With r²SCAN+SOC, we obtain for Ba9Ga4 [I4/m] a calculated band gap of 0.00 eV.
Calculations on the (0001) surface of Mg3YZn3 [P63/m] (6.8 Å film) with r2SCAN meta-GGA yield a calculated band gap of 0.00 eV.
Calculations on a sheet of Hf2SnSe5Te [Cm] (1 layer) with r²SCAN+D3(BJ) yield a calculated band gap of 0.22 eV.
With DD-RSH-CAM, we obtain for C7NH3Se [P1] a calculated band gap of 2.74 eV.
Calculations on rhombohedral InGa3N2Sb2 [R3m, No. 160] with HSE06 hybrid DFT yield a calculated band gap of 0.00 eV.
Calculations on cubic antiperovskite Ca3SnO with M06-SX yield a calculated band gap of 0.42 eV.
Calculations on rhombohedral Sn4S7O [R3, No. 146] with HSE06 hybrid DFT yield a calculated band gap of 0.00 eV.
Calculations on the (100) surface of Ti6MoCu [I4/mmm] (10.7 Å film) with HSE06 hybrid DFT yield a calculated band gap of 0.00 eV.